DFT results

At the HSE level, H interstitial defect in the vicinity of the nitrided SiO<sub>2</sub>/4H-SiC{0001} polar-face interface (1.9 Å into the amorphous SiO2 from interface 1, the Si face, (0001), of 4H-SiC against nitrided SiO2, bonded to 1 N at charge +1, bonded to 1 Si at charge -1, Fermi level at the VBM of 4H-SiC, against H2 molecules) (remark: one site in one model; not checked against measurements) shows a formation energy of the +1 charge state of -1.52 eV, a formation energy of the 0 charge state of 2.29 eV and a formation energy of the -1 charge state of 3.08 eV.
At the r²SCAN+rVV10 level, HF-adsorbed fluorinated w-ZnO(10-10) (rearranged, with surface F, 4.5 HF/nm²) (1.34 nm² cell) (remark: a rebuilt layer, which a real surface needn't reach) shows a ΔE<sub>vac</sub> vs. the unmodified surface (referenced to the potential deep in the slab) of -0.52 eV.
At the harmonic transition-state theory on optB88-vdW//rev-vdW-DF2 level, SiH<sub>3</sub>CH<sub>2</sub>CHCH<sub>2</sub>* dissociation to SiH<sub>2</sub>CH<sub>2</sub>CHCH<sub>2</sub>* + H* on the CoSi(100) surface exposing both Co and Si (remark: the same calculation in rev-vdW-DF2 missed its lab check on barriers; the barrier may be too low, as DFT didn't follow the whole path; it probably has a faster way to split) shows a log10 of the rate constant of the forward reaction in s⁻¹ at 200 °C of 10.1, a log10 of the rate constant of the forward reaction in s⁻¹ at 300 °C of 10.5, a log10 of the rate constant of the forward reaction in s⁻¹ at 400 °C of 10.9, a log₁₀(k_−1/s⁻¹), reverse step, per site with θ = 1 for each reacting adsorbate, T = 300 °C of 7.8 and a log10 of the reactive sticking coefficient at 300 °C of 0.0.
According to RPBE//rev-vdW-DF2, the reaction CH2C(C)O* → CH2CO* + C* on Pt(111) (remark: not checked against measurements) has a reaction energy with each species adsorbed separately of -0.22 eV.